Compound  Theory  Remark  Barrier to pass through the sheet from its deepest site [eV]
one Rh atom on free-standing pristine monolayer 1T-PtSe2  RPBE on r2SCAN+rVV10 geometries  not checked against measurements; may not be converged  1.62
one Al atom on free-standing monolayer 1H-WSe2 with a vacancy of one W and three of its Se neighbours (cut from the upper face)  r2SCAN+rVV10  not checked against measurements; leaving the opening costs more  1.73
one Nb atom on free-standing monolayer 1H-MoSe2 with two neighbouring empty Se columns  HSE06+rVV10 on r2SCAN+rVV10 geometries  not checked against measurements; leaving the opening costs more  0.87
one aluminum atom on an unsupported hexagonal BN monolayer with a 21.8° tilt boundary of five- and seven-membered rings, with N-N bonds  r2SCAN+rVV10  not checked against measurements; the highest hop lies on one face, not in the crossing  2.61